Computed values

r2SCAN predicts that Co2TiGa in Fm-3m has a B_0 of 176 GPa. r2SCAN gives Sc3ZrC2NHF in R3m a B_0 of 153 GPa. r²SCAN+rVV10 gives LiCuGaAlS4 in P2221 a B_0 of 70 GPa. r²SCAN+U+rVV10 predicts that CuPd(HCO3)(NO3)3 in P21 has a B_0 of 16 GPa. r2SCAN predicts that strontium hexafluorogermanate in R-3 has a B_0 of 53 GPa. r2SCAN gives Bi2TiO5 in Cmc21 a B_0 of 40 GPa. LDA predicts that Ru3Zn in Pmma has a B_0 of 285 GPa. r²SCAN+rVV10 predicts that In2SiSe4 in I222 has a B_0 of 22 GPa. r2SCAN predicts that SmPtAl in Pnma has a B_0 of 115 GPa. r²SCAN+U gives W2Sb4O13 in P1 a B_0 of 65 GPa. r²SCAN+rVV10 predicts that ScIn2W2N4 in R-3m has a B_0 of 181 GPa. r²SCAN+rVV10 predicts that Nb5MoTe4 in Cmmm has a B_0 of 66 GPa. r2SCAN gives Cs2W3O8F4 in C2 a B_0 of 34 GPa. r2SCAN gives Lu2N in P-6m2 a B_0 of 95 GPa. r2SCAN predicts that AcAl4 in Imma has a B_0 of 65 GPa. r2SCAN gives MgHf2Ti3N6 in C2/m a B_0 of 263 GPa. r2SCAN gives BaScIr in P4/nmm a B_0 of 21 GPa. r2SCAN gives Zr3Ta3N in Fd-3m a B_0 of 160 GPa. r²SCAN+rVV10 predicts that Cs2Ge2SiO7 in Pmn21 has a B_0 of 65 GPa. r2SCAN gives sodium cuprate(III) in C2/m a B_0 of 74 GPa. r2SCAN predicts that palladium(II) selenide in P42/m has a B_0 of 103 GPa. r2SCAN predicts that Mg7Ge9O24 in P2 has a B_0 of 118 GPa. r2SCAN predicts that NaY11C6 in P3m1 has a B_0 of 52 GPa. r²SCAN+rVV10 predicts that rhombohedral K2Sn2O3 in R-3m has a B_0 of 36 GPa. r2SCAN predicts that Pt2AgAu3 in Amm2 has a B_0 of 174 GPa. r2SCAN predicts that Li4Ag5CuCd4In8Ga2S24 in P-4 has a B_0 of 53 GPa. r2SCAN predicts that Fe3CoAs8 in P2/m has a B_0 of 130 GPa. r2SCAN predicts that MgBeAl3BO8 in Pmn21 has a B_0 of 203 GPa. r2SCAN gives Y3Ir4Pb2 in I4/mmm a B_0 of 72 GPa. r2SCAN predicts that Mg11V10O21 in P-3m1 has a B_0 of 179 GPa. r2SCAN gives Co16Al15B in Fm-3m a B_0 of 184 GPa. r2SCAN gives KSc(CO3)2 in R-3 a B_0 of 52 GPa.